Simulation summary

Calculations on tetragonal HfZrGe$_{2}$S$_{8}$ [P422, #89] with DFT (PBEsol) yield a lattice parameter a of 6.327 angstrom and a unit cell dimension c of 5.594 angstrom.

Calculations on Cu3Zn2 [Immm] with DFT (PBE) yield a lattice parameter a of 2.656 angstrom, a length of lattice vector b of 3.634 angstrom, a unit cell dimension c of 13.32 angstrom, a theoretical density of 8.304 g/cc, a nearest-neighbor distance averaged over all atoms of 2.601 angstrom and a smallest interatomic separation of 2.592 angstrom.